[r²SCAN] calcite-type InBO3 in #167, (10-10) plane strained biaxially by -4.5%: average electron effective mass = 0.45 m_0
[DFT-LDA] cubic perovskite CsCdF3 in #221, (001) plane strained biaxially by -1.6%: average electron effective mass = 0.38 m_0
[GGA-PBE] Sc5InN6 in #12: average electron effective mass = 0.42 m_0
[LAK] Ge2SiN4 in Pm: average electron effective mass = 0.33 m_0
[r²SCAN+rVV10] demicheleite-(Cl) (BiSCl), -4.5% [010] uniaxial strain, lateral dimensions fixed: average electron effective mass = 0.72 m_0
[DFT-LDA] YGaAl2N4 in #12, -0.5% [100] uniaxial strain: average electron effective mass = 0.43 m_0
[vdW-DF-cx] Na2KS3 in #38, +1.5% [100] uniaxial strain: average electron effective mass = 0.51 m_0
[PBE+D3(BJ)] Mo2SSe2Te in P21/m, +2.4% biaxial strain in the (001) plane: average electron effective mass = 0.79 m_0
[GGA-PBEsol] monoclinic AlNbO4, [001]–[010] shear strain: +5.4% (remark: doubtful): average electron effective mass = 1.31 m_0
[GGA-PBE] GeSi3O8 in C2/m, -1% biaxial strain in the (100) plane: average electron effective mass = 0.45 m_0
[DFT-LDA] Al3PAs2 in Imm2 (remark: doubtful): average electron effective mass = 0.31 m_0
[r²SCAN] LaH2F in #191: average electron effective mass = 1.52 m_0